Computed values

compound; symmetry; system; method; remark; result
interstitial fluorine at the commensurate interface between tetragonal-phase WSi2(110) and silicon-terminated 3C-SiC(111); -; interfacial solute density of one atom per 0.71 nm², 4:9 surface cells in coincidence at 0.2°, SiC side strained by -1.7% and -2.5%; DFT-r2SCAN; "not checked against measurements; an idealized interface, with no sites tried inside the SiC"; most negative segregation energy from an interstitial site in bulk WSi2 (negative if segregation is favoured) -5.00 eV
gas-phase reaction MoH2Cp2 + HOSiH2OSiH2OH → MoH(OSiH2OSiH2OH)Cp2 + H2; -; "path: proton relay through the neighboring OH; second reactant: a molecular model of a pair of neighbouring silanols; surface modeled: silica"; PW6B95-D3(BJ)//ωB97X-D3(BJ); "not checked against measurements; the direct proton transfer may be lower"; enthalpic barrier at 298 K from infinitely separated reactants along the singlet reaction path 141.7 kJ mol⁻¹
gaseous CF2=C=CF2; -; name: tetrafluoroallene; ωB97M-V//ωB97X-D3(BJ); -; "C 2p contribution to the orbital from which the electron is removed in vertical ionisation 71 %; F 2p contribution to the orbital from which the electron is removed in vertical ionisation 23 %; proportion of the orbital losing an electron on vertical ionization that is not described by the free atoms' occupied shells 6 %; √⟨r²⟩ of the orbital emptied upon vertical ionization 1.5 Å"
reaction MoH2Cp2* → MoH2(cyclo[CCHCHCHCH])(Cp)* + H* on Mo/N-terminated β-Mo2N(001); -; -; rev-vdW-DF2; this method puts whole depositions too far uphill; reaction energy E_rxn, non-interacting separate adsorbates -0.25 eV
diamond-cubic Ge; Fd-3m; B on Ge's site next to a vacancy of Ge, at the measured lattice, charge 0, spin 1/2, about Cs symmetry, nucleus: Ge with 4 Ge at 2.45 to 2.46 Å, 6.26 Å from the atom with the most spin, mean of 2 alike; PBEsol on HSE06 geometries; sensitive to the k-mesh; net spin within the atom's Voronoi cell 0.019 electrons
amorphous In-Ga-Zn-O (In:Ga:Zn = 1:2:1); -; "Zn atom (bonded to 4 O; 3.86 Å from the defect) at an O vacancy holding one H (charge +1; as H on metal; the missing O was bonded to 1 In and 2 Ga; nearest metals Ga at 1.8 Å, In at 1.9 Å, Ga at 2.2 Å, Ga at 3.6 Å and Ga at 3.7 Å)"; DFT-r2SCAN; "such values missed their lab check; a learned potential made the glass; includes a lasting rearrangement of the glass"; "electric quadrupole interaction constant C_Q(⁶⁷Zn) 36.9 MHz; quadrupolar asymmetry 0.29"
In2O3 (cubic, Ia-3) with a substitutional Sn content of 9.5×10²⁰/cm³ (3.12% of In lattice sites); -; periodic neutral impurity centers of point group -3, first coordination shell of 6 O, pristine r2SCAN lattice vectors, non-SOC calculation; LAK on r²SCAN geometries; "not checked against measurements; another form is close in energy, and other methods may prefer it"; E_F − E_C 1.164 eV
H–Si(100)(2×1) with one Si–H bond per dimer atom; -; "C atom (in C6H10; bonded to 2 H and 2 C; one of 2 alike) of reacted 3-hexyne (inserted into a surface Si-Si bond), areal coverage of 0.85 per square nanometer"; r²SCAN ΔSCF on r²SCAN+rVV10 geometries; other products may be lower; C 1s core ionization energy (relative to the vacuum level of the surface with no adsorbate, calibrated using one experimental peak) 289.50 eV
N_Cu defect 3.5 Å beneath the Al-terminated (001) surface of θ-CuAl2; -; N displaced from the lattice site after relaxation; r²SCAN+rVV10 on rescaled rev-vdW-DF2 geometries; "the same calculation in rev-vdW-DF2 missed its lab check on pure metals; metastable, as the impurity lies lower away from the site"; substitutional incorporation energy (N source: gaseous NH3 minus 3/2 H2, Cu sink: crystalline Cu) 1.25 eV
Si-O bond breaking by HF (aqueous, SiO_xN_y cluster model SiF3-OSi(NH2)3); -; explicit solvation by 3 further H2O, 1 mol dm⁻³ etchant, by an associative mechanism; ωB97M-V/SMD//B3LYP-D4; "this method missed its lab check; the change with temperature is unreliable"; "activation free energy at 80 °C (largest rise from the reactants or any earlier minimum, on or off the pathway) 35.9 kJ mol⁻¹; log10 of the pseudo-first-order Eyring rate constant per bond in s⁻¹ at 80 °C and 1 mol/L etchant 7.6"
Mn at the Σ3(111)[1-10] coherent twin boundary in fcc Rh; -; substitutional solute on the Rh site, 3.2 atoms nm⁻²; DFT-PBEsol; -; Mn impurity moment 2.95 μ_B
bare W(110); -; intact adsorbed HCOOH, coverage 0.88 per nm²; r²SCAN on r²SCAN+rVV10 geometries; -; Φ (with adsorbate) 4.38 eV
Ru(10-15): B2* → 2 B*; -; -; RPBE//rev-vdW-DF2; not checked against measurements; reaction energy E_rxn, non-interacting separate adsorbates -0.88 eV
H-doped Σ9 (221)[1-10] symmetric tilt grain boundary of fcc Ir; -; substitutional at the most open Ir site, one solute per 0.89 nm²; DFT-r2SCAN; "this method missed its lab check; the solute relaxes over 1 Å off that site"; energy of the segregated solute minus that of the solute on an interstitial site in bulk Ir 0.46 eV
H_i in a-In-Ga-Zn-O (In:Ga:Zn = 10:1:1); -; charge -1, hydroxyl O bonded to Zn at 2.09 Å and In at 2.20 and 2.29 Å, next O at 2.59 Å from H; DFT-r2SCAN; "a learned potential made the glass; this method's wavenumbers just missed their lab check"; "O-H stretching vibration wavenumber without anharmonic correction 3692 cm^-1; bond length d(O-H) 0.969 Å; Q_B(H) 0.57 e"
Si(nPr)Cl3 adsorbed on amorphous SiO2 with 2.1 OSiMe3 and 2.1 OH per nm²; -; molecular adsorption, coverage 0.69 nm⁻²; RPBE-D3//r²SCAN+rVV10; "not checked against measurements; distant slab atoms move, so it may depend on the cell's size; one small patch, and a learned potential made the glass; the surface is metastable, as it has a lower form"; energy of adsorption, negative when adsorption is favorable -0.63 eV